Computed values

| formula | case | theory | remark | ΔBE(C 1s) vs. C bonded to 3 H and Al in AlMe3(g) [eV] | initial-state C 1s CLS (ref.: C bonded to 3 H and Al in gas-phase TMA, AlMe3) [eV] | final-state (screening) part of the C 1s shift (relative to C bonded to 3 H and Al in gaseous AlMe3) [eV] |
|---|---|---|---|---|---|---|
| SiO2(101) (α-cristobalite, OSiMe3: 2.4 nm⁻², OH: 2.4 nm⁻²) | C atom (bonded to 3 H and Al; one of 3 alike) of intact adsorbed AlMe3, coverage = 0.61/nm2 | r2SCAN ΔSCF on r2SCAN+rVV10 geometries | not checked against measurements; one of several forms of this termination | -1.77 | -0.88 | -0.89 |